one excess Cr atom in hydrogenated a-SiCN at 39 at.% H, lowest-energy site per supercell, averaged over supercells | HSE06 on r2SCAN geometries (remark: not checked against measurements; the glass is a bond-switching model; inside a band) | (2+/3+) thermodynamic transition level above the valence band edge: -0.62 eV
ZrSiO4 (I4_1/amd), interstitial N | r2SCAN with HSE06 band edges (remark: a lower state may be missing; the guest may have taken a host atom's site; the host's gap may be too narrow) | (3-/-) thermodynamic transition level above the valence band edge: 4.35 eV | (3-/-) thermodynamic transition level below the conduction band edge: 2.10 eV
rutile GeO2 (P42/mnm), Ir on Ge's site, in its lowest form at each charge | DD-r2SCAN (remark: not checked against measurements) | (-/0) thermodynamic transition level above the valence band edge: 3.43 eV | pressure dependence of the (0/-1) level above E_V, d(E_T − E_V)/dP: 13 meV/GPa | ∂(E_CBM − ε(0/-1))/∂P: 39 meV/GPa
tetragonal BaTiO3 (P4mm), interstitial P | HSE06 + a hydrogenic model with r2SCAN's band mass (remark: the perfect host is probably unstable at 0 K; a lower state may be missing; not converged with the cell's size; the host's gap is unsure; this method missed its lab check) | (2+/3+) thermodynamic transition level above the valence band edge: 3.35 eV | (2+/3+) thermodynamic transition level below the conduction band edge: 0.00 eV